{"formula": "Pd₂Ni₃ (10-11) surface", "sg": "R-3m", "case": "6.8 Å film", "xc": "r²SCAN", "calculated energy gap [eV]": 0.00}
{"formula": "Hf₂ZrNbN₃ (11-20) surface", "sg": "R3m", "case": "4.8 Å film", "xc": "HSE", "remark": "doubtful: it includes the strain energy of another functional's geometry", "specific surface energy [J m-2]": 2.28}
{"formula": "MoFe₄ (110) surface", "sg": "I4/m", "case": "9.0 Å film", "xc": "r²SCAN", "remark": "doubtful: it includes the strain energy of another functional's geometry", "specific surface energy [J m-2]": 2.81}
{"formula": "MgPdF4", "sg": "Cmmm", "case": "(010) surface, 6.7 Å film", "xc": "HISS", "remark": "doubtful", "calculated energy gap [eV]": 2.48}